Within GLLB-SC, PbCl2-type tin dichloride is found to have a calculated GLLB-SC direct–fundamental gap difference of 0.01 eV.

Within GLLB-SC, orthorhombic palladium diselenide is found to have a calculated GLLB-SC direct–fundamental gap difference of 0.66 eV.

Cu2ZrCl6 in P-1 was studied in GLLB-SC, where its calculated GLLB-SC direct–fundamental gap difference equals 0.07 eV.

fluorite-type strontium dichloride was studied in GLLB-SC, where its calculated GLLB-SC direct–fundamental gap difference equals 0.20 eV.

Ga2SiO5 in P-1 was studied in GLLB-SC, where its calculated GLLB-SC direct–fundamental gap difference equals 0.05 eV.